rhombohedral rubidium lanthanum actinium selenide (Rb$_{4}$La$_{3}$AcSe$_{8}$) [R$\bar{3}$m]
functional: r²SCAN+rVV10
La-site V$_{zz}$: 4.29 ×10²¹ V/m²
electric field gradient asymmetry η at the lanthanum nucleus: 0.23
magnitude of C$_{Q}$(La): 21.3 MHz
max. NQR freq. (La): 4.55 MHz
Ac-site V$_{zz}$: 11.8 ×10²¹ V/m²
electric field gradient asymmetry η at the actinium nucleus: 0.00